Computed values

With r2SCAN meta-GGA, we obtain for La3MgC in Pm-3m a nearest neighbours (La–C) of 2.65 Å and a nearest neighbours (La–Mg) of 3.75 Å. With r2SCAN meta-GGA, we obtain for LaYCo2 in Pmc21 a nearest neighbours (Co–Co) of 2.24 Å, a nearest neighbours (Y–Co) of 2.84 Å and a nearest neighbours (La–Co) of 3.04 Å. With r2SCAN meta-GGA, we obtain for La4ZnGa3 in I4/mmm a nearest neighbours (La–Ga) of 3.25 Å and a nearest neighbours (La–Zn) of 3.27 Å. With r2SCAN meta-GGA, we obtain for CaNbSi2O7 in C2 a nearest neighbours (Si–O) of 1.61 Å, a nearest neighbours (Nb–O) of 1.99 Å and a nearest neighbours (Ca–O) of 2.26 Å. With r2SCAN meta-GGA, we obtain for Hf3Ti4As4 in Immm a nearest neighbours (Ti–As) of 2.53 Å and a nearest neighbours (Hf–As) of 2.71 Å. Calculations on Sr2Pd6SiB in R-3m with r2SCAN meta-GGA yield a nearest neighbours (Pd–B) of 2.12 Å, a nearest neighbours (Pd–Si) of 2.48 Å and a nearest neighbours (Sr–Pd) of 3.10 Å. Calculations on Ce2N2H in P-3m1 with r2SCAN meta-GGA yield a nearest neighbours (Ce–N) of 2.31 Å and a nearest neighbours (Ce–H) of 2.73 Å. With r²SCAN+rVV10, we obtain for Rb2NaInBi2 in Ibam a nearest neighbours (In–Bi) of 3.00 Å, a nearest neighbours (Na–Bi) of 3.24 Å and a nearest neighbours (Rb–Bi) of 3.72 Å. Calculations on CsNaSe3 in Cmc2_1 with r²SCAN+rVV10 yield a nearest neighbours (Se–Se) of 2.38 Å, a nearest neighbours (Na–Se) of 2.99 Å and a nearest neighbours (Cs–Se) of 3.50 Å. Calculations on MoCoNi6 in Amm2 with r2SCAN meta-GGA yield a nearest neighbours (Co–Ni) of 2.46 Å, a nearest neighbours (Ni–Ni) of 2.48 Å and a nearest neighbours (Mo–Ni) of 2.49 Å. Calculations on NaPb2GaI6 in R3 with r²SCAN+rVV10 yield a nearest neighbours (Na–I) of 3.14 Å, a nearest neighbours (Ga–I) of 3.20 Å and a nearest neighbours (Pb–I) of 3.20 Å. Calculations on Sr2Ni2AsP in P-6m2 with r2SCAN meta-GGA yield a nearest neighbours (Ni–As) of 2.30 Å, a nearest neighbours (Ni–P) of 2.30 Å and a nearest neighbours (Sr–Ni) of 3.18 Å. Calculations on vanadium pentafluoride in P2_1 with r²SCAN+rVV10 yield a nearest neighbours (V–F) of 1.69 Å. Calculations on CaAg5Ga2 in Immm with r2SCAN meta-GGA yield a nearest neighbours (Ag–Ga) of 2.57 Å and a nearest neighbours (Ca–Ga) of 3.14 Å. Calculations on Co4Al5Si in C2/m with r2SCAN meta-GGA yield a nearest neighbours (Co–Si) of 2.28 Å and a nearest neighbours (Co–Al) of 2.38 Å. Calculations on AlH5C6OCl2 in P-1 with r²SCAN+rVV10 yield a nearest neighbours (H–C) of 1.08 Å, a nearest neighbours (C–C) of 1.38 Å, a nearest neighbours (C–O) of 1.40 Å, a nearest neighbours (Al–O) of 1.82 Å and a nearest neighbours (Al–Cl) of 2.09 Å. With r²SCAN+rVV10, we obtain for iodine monochloride in P2_1/c a nearest neighbours (I–Cl) of 2.41 Å. Calculations on ScFeIn2 in Cmcm with r2SCAN meta-GGA yield a nearest neighbours (Fe–In) of 2.69 Å and a nearest neighbours (Sc–Fe) of 3.00 Å. With r²SCAN+rVV10, we obtain for C8H16Cl2S2Se in C2/c a nearest neighbours (C–H) of 1.09 Å, a nearest neighbours (C–S) of 1.82 Å and a nearest neighbours (Se–Cl) of 2.43 Å. Calculations on Ti2NbN3 in Immm with r2SCAN meta-GGA yield a nearest neighbours (Ti–N) of 2.11 Å and a nearest neighbours (Nb–N) of 2.15 Å. Calculations on C16H14O4S in P-1 with r²SCAN+rVV10 yield a nearest neighbours (H–O) of 0.98 Å, a nearest neighbours (C–H) of 1.08 Å, a nearest neighbours (C–O) of 1.21 Å, a nearest neighbours (C–C) of 1.38 Å and a nearest neighbours (C–S) of 1.71 Å. Calculations on Sc2CuGa2 in P4/mbm with r2SCAN meta-GGA yield a nearest neighbours (Cu–Ga) of 2.51 Å and a nearest neighbours (Sc–Ga) of 2.76 Å. Calculations on NaAgCrBr6 in P312 with r²SCAN+U+rVV10 yield a nearest neighbours (Cr–Br) of 2.52 Å, a nearest neighbours (Ag–Br) of 2.72 Å and a nearest neighbours (Na–Br) of 2.93 Å. Calculations on BaCuSn2 in Cmcm with r2SCAN meta-GGA yield a nearest neighbours (Cu–Sn) of 2.65 Å and a nearest neighbours (Ba–Sn) of 3.60 Å. With r2SCAN meta-GGA, we obtain for MgTiIrIn in P4mm a nearest neighbours (Ti–Ir) of 2.60 Å, a nearest neighbours (Mg–Ir) of 2.77 Å and a nearest neighbours (Ti–In) of 3.02 Å. With r2SCAN meta-GGA, we obtain for Cr3MnAl2 in P4mm a nearest neighbours (Cr–Cr) of 2.53 Å, a nearest neighbours (Cr–Mn) of 2.55 Å, a nearest neighbours (Mn–Al) of 2.63 Å and a nearest neighbours (Cr–Al) of 2.64 Å. Calculations on C18H10F8 in P-1 with r²SCAN+rVV10 yield a nearest neighbours (C–H) of 1.08 Å, a nearest neighbours (C–C) of 1.35 Å and a nearest neighbours (C–F) of 1.35 Å. Calculations on K3Cr2UTe6 in C2/m with r²SCAN+rVV10 yield a nearest neighbours (Cr–Te) of 2.84 Å, a nearest neighbours (U–Te) of 3.08 Å and a nearest neighbours (K–Te) of 3.35 Å. With r2SCAN meta-GGA, we obtain for Pt5HgP in P4/mmm a nearest neighbours (Pt–P) of 2.43 Å and a nearest neighbours (Pt–Hg) of 2.78 Å. Calculations on ScRu2Bi in Fm-3m with r2SCAN meta-GGA yield a nearest neighbours (Ru–Bi) of 2.80 Å and a nearest neighbours (Sc–Ru) of 2.80 Å. Calculations on Mg3CrI8 in C2/m with r²SCAN+U+rVV10 yield a nearest neighbours (Cr–I) of 2.77 Å and a nearest neighbours (Mg–I) of 2.88 Å. Calculations on Sr2RhAg2 in C2/m with r2SCAN meta-GGA yield a nearest neighbours (Rh–Ag) of 2.67 Å and a nearest neighbours (Sr–Rh) of 3.06 Å.